DFT results

| formula | space group | system | method | remark | result |
|---|---|---|---|---|---|
| amorphous Al2O3 with 7.2×10¹⁴ OH/cm² | - | reaction O-H* + Mo(MeCp)(CO)2(NO) → O-Mo(CO)2(NO)* + MeCpH (Mo(MeCp)(CO)2(NO) = dicarbonyl(methylcyclopentadienyl)(nitrosyl)molybdenum) at a full inhibitor layer of (dimethylamino)trimethylsilane (bound by SiMe3(NMe2) + H* → SiC3H9* + C2H7N; 2.7 per nm²), less one molecule per cell,, 1.11 nm² periodic slab, gas held at 10 Pa | transition-state theory on r²SCAN+rVV10 | not checked against measurements; an unconfirmed saddle; one patch of a glass that a learned potential made; the slab has a lower form; with estimated vibrations | log10 of the net rate per site in s⁻¹, ignoring competing reactions (150 °C) -10.8; log10 of the net rate per site in s⁻¹, ignoring competing reactions (250 °C) -9.2; log10 of the net rate per site in s⁻¹, ignoring competing reactions (350 °C) -8.1 |
| tetragonal (P42/nmc) ZrO2 with Al on 6.25% of the cation sites and Ta on 6.25% of the cation sites | - | clamped to the polar phase's (001) plane at -2% biaxial strain, in its own lowest orientation, one quasi-random Zr28Al2Ta2O64 cell | LDA | not checked against measurements | shortest edge of the pseudocubic cell 4.877 Å; middle edge of the pseudocubic cell 5.059 Å; longest edge of the pseudocubic cell 5.103 Å |
| 4H-carborundum | #186 | point defect Cu_C, 4H phase, k-type C position, uncharged, 3 unpaired e⁻, defect conc. 1E20/cm3, directional avg. | HSE06 (partly with r²SCAN force constants) + T-matrix and Boltzmann transport | the same calculation in r2SCAN missed its lab check; leaves out scattering by the defect's spin or reorientation; from a small supercell, whose images affect the defect strongly | lattice thermal conductivity at 300 K (free paths limited by boundaries to 20 nm) 24.8 W/(m K); lattice thermal conductivity at 300 K (free paths limited by boundaries to 100 nm) 51.7 W/(m K); lattice thermal conductivity at 300 K (free paths limited by boundaries to 1000 nm) 86.1 W/(m K) |
| elementary step *SiH4 + *F → *SiH3 + *HF on the Si-terminated (011) surface of IrSi (b < a < c setting) | - | - | rev-vdW-DF2 | - | Si-H distance in the transition state (breaking bond) 1.95 Å; H-F distance in the transition state (forming bond) 1.24 Å; magnitude of the transition state's imaginary frequency (rigid slab) 1207 cm-1; net Bader charge on the adsorbate in the transition state -0.45 e; zero-point correction to the forward barrier -0.11 eV |
| an O dangling bond (backed by two Hf) near the interface of amorphous HfO2 on monolayer WSe2 | - | 1.2 Å into the amorphous HfO2 from interface 2, total charge 0, reaction: O-H → bare O + H on a nearby anion | HSE06+D3(BJ) | one path at one site in one model; may include a change elsewhere in the stack; not checked against measurements | forward barrier 0.39 eV; reverse barrier 0.22 eV; reaction energy (final less initial state) 0.16 eV |
| AlAu | #11 | Au excess of 0.2 at.%, monoclinic cell setting with β = 92° | r²SCAN + dilute-defect thermodynamics | this method missed its lab check on diffusion in compounds; a lower path may exist | effective activation energy at 300 °C of diffusion by the Au vacancy, formation plus migration (across (001)) 2.64 eV; effective activation energy at 300 °C of diffusion by the Al antisite-vacancy pair, formation plus migration (across (001)) 4.46 eV; effective activation energy at 300 °C of diffusion by the Au antisite-vacancy pair, formation plus migration (across (001)) 1.15 eV; effective activation energy at 300 °C of diffusion by the divacancy, formation plus migration (across (001)) 2.24 eV; effective activation energy at 300 °C of diffusion by the Al interstitial, formation plus migration (across (001)) 3.27 eV |
| reaction Ti(N(CH3)2)3(NH3)(Cp)* → Ti(N(CH3)2)2(NH3)(Cp)* + N(CH3)2* on N/Ti-terminated TiN(100) | - | - | rev-vdW-DF2 | this method missed its lab check; only an estimate, as no saddle converged | activation barrier from the adsorbed reactant 1.39 eV |
| reaction Ti(N(CH3)2)Cl2* → TiCl2* + N(CH3)2* on Si/Ti-terminated C54-TiSi2(131) (axes a < b < c) | - | - | r²SCAN+rVV10//rev-vdW-DF2 | the same calculation in rev-vdW-DF2 missed its lab check | activation barrier from the adsorbed reactant 1.26 eV |
| bare monoclinic WO3(001) | - | ordered monolayer of the phosphonic acid C11H25O4P (R-PO(OH)2 → RPO3H* + H*, R = 11-hydroxyundecyl, H* on a surface anion), 3.69 molecules per nm², 2 per cell | optB88-vdW on rev-vdW-DF2 geometries | this kind of calculation missed its lab check; such changes were mostly too negative; protons moved, so the layer isn't quite the equation's product | change in work function on coating (the step in the vacuum level, with no band bending) -1.79 eV |
| (B, Y)-codoped w-AlN with B on 8.33% and Y on 8.33% of cation sites | - | single-domain, fully relaxed Al40B4Y4N48 supercell, one special quasi-random structure | r²SCAN+rVV10 | this method missed its lab check | piezoelectric constant d33 7.4 pm/V; piezoelectric constant d31 -2.9 pm/V; piezoelectric constant d15 -3.3 pm/V; piezoelectric constant d33,f of a clamped film (along c) 5.24 pm/V |
| Si(CF3)⁻ + Cl dissociation channel of electron attachment to an isolated Si(CF3)Cl molecule | - | - | PBE0-D3(BJ)//ωB97X-D3(BJ) | not checked against measurements | thermochemical threshold energy at 0 K 2.49 eV |
| low-density amorphous structure of InGaZnO4 at 5.53 grams per cubic centimetre | - | O atom (bonded to 2 In, 1 Ga and 1 Zn; 2.98 Å from the defect) at an O vacancy holding two H (charge 0; as two H on metals; the missing O was bonded to 1 In and 2 Ga; nearest metals Ga at 1.6 Å, In at 2.2 Å, Ga at 2.5 Å, Zn at 2.9 Å and Ga at 3.6 Å) | HSE06 on r²SCAN geometries | such values missed their lab check; a learned potential made the glass | quadrupole coupling C_Q of ¹⁷O 3.34 MHz |